DFT results

Within PBEsol on r2SCAN+rVV10 geometries, a free-standing (001) film of 6 cation layers cut from monoclinic (P21/c) HfO2 (with 1 × (O added as a peroxide) on each face per 26 Å² cell) (remark: not checked against measurements) is found to have an E_surf (mean of both faces, relative to the crystal and free O2 at 0 K) of 1.68 J m-2, an E − E_ref (ref.: bulk monoclinic P21/c with isolated O2 at 0 K) of 460.4 meV per cation, an adsorption energy per O atom as peroxide, relative to the bare film and O2 (negative if favorable) of -0.034 eV and a magnitude of the vacuum-level step across the film of 0.00 eV.
a free-standing (-101) film of 8 cation layers cut from monoclinic (P21/c) ZrO2 (with 1 HCl taken up on each face per 35 Å² cell) was studied in PBEsol on r2SCAN+rVV10 geometries (remark: not checked against measurements), where its E_surf (mean of both faces, relative to the crystal and free HCl at 0 K) equals 0.44 J m-2, its E − E_ref (ref.: bulk monoclinic P21/c with isolated HCl at 0 K) equals 121.6 meV per cation and its average adsorption energy E_ads per HCl molecule, referenced to the clean slab (negative if favourable) equals -1.990 eV.